(11-20) Cd1 Se2 Te1 Zn2 surface [No. 156], t_film = 6.3 Å by HISS+SOC (remark: doubtful: it includes the strain energy of another functional's geometry) -> surface energy per unit area 0.35 J/m²
(101) Cu1 O1 S1 Sc1 surface [No. 129], t_film = 13.2 Å by DFT (PBEsol) -> surface energy per unit area 0.51 J/m²